First-principles data

| Compound | Case | Method | Remark | Interaction energy at a separation of 1 Å [eV] | Interaction energy at a separation of 1.1 Å [eV] | Interaction energy at a separation of 1.2 Å [eV] | Interaction energy at a separation of 1.3 Å [eV] | Interaction energy at a separation of 1.4 Å [eV] | Interaction energy at a separation of 1.5 Å [eV] |
|---|---|---|---|---|---|---|---|---|---|
| free pair of neutral ruthenium and tellurium atoms | ΔE = E_pair − ΣE_atom, lowest electronic state identified | scalar-relativistic CCSD(T) | not checked against measurements | 262.4 | 171.7 | 111.6 | 72.35 | 45.90 | 28.28 |